First-principles data

InGaWO6 in P-31c, -1.5% uniaxial strain along [0001] | HSE06 | calculated smallest direct gap 4.271 eV | energy relative to the unstrained cell 1.463 meV/atom | uniaxial stress, positive in tension -2.499 GPa
Bi1 Cl6 Ga1 in R-3 | HSE06 | calculated smallest direct gap 3.792 eV | shear modulus (Hill average) 17.27 GPa | Young's modulus (Hill average) 41.77 GPa | elastic constant C11 42.18 GPa | elastic constant C12 4.57 GPa | elastic constant C13 19.06 GPa
Mo4 Se1 Te7 in P3m1, under biaxial strain of -3.6% in the (0001) plane, other dimensions fixed | r2SCAN+rVV10 | calculated smallest direct gap 0.980 eV
Cs1 H1 Mo1 O9 Sb2 in P21/c | r2SCAN+rVV10 | calculated smallest direct gap 2.696 eV